Calculated properties

| Formula | Symmetry | Functional | Calculated band gap [eV] |
|---|---|---|---|
| Mg4ZrSnO8 | P2/m | SOGGA | 3.50 |